[r²SCAN+rVV10] rhombohedral As₄Te₃ (space group R-3m): ⟨q_Bader⟩(As) = 0.08 e, ⟨q_Bader⟩(Te) = -0.11 e
[r²SCAN+rVV10] rhombohedral Na₃Sc₃SnSe₈ (space group R-3m): Na-site Vzz = -0.22 ×10²¹ V/m², EFG asymmetry parameter η at the Na site = 0.66, modulus of the sodium nuclear quadrupole coupling e²Qq/h = 0.544 MHz, maximum sodium nuclear quadrupole resonance (NQR) frequency = 0.291 MHz, Sc-site Vzz = -0.26 ×10²¹ V/m², EFG asymmetry parameter η at the Sc site = 0.50
[r2SCAN] tetragonal Pd₅SbTe (space group P4/mmm): distance between the nearest palladium and tellurium atoms = 2.69 Å, first-neighbor distance r(Pd–Pd) = 2.80 Å, distance between the nearest palladium and antimony atoms = 2.80 Å
[r2SCAN] GdLu3S6 (space group P21/m): elastic modulus c46 = -0.1 GPa